Simulation summary

Task: estimate the r²SCAN result for the beta-Sn [1-10](334) STGB (remark: r2SCAN puts another bulk phase lower; a lower structure may exist; the boundary is a wide layer).
Answer: shortest Sn-Sn distance 2.91 Å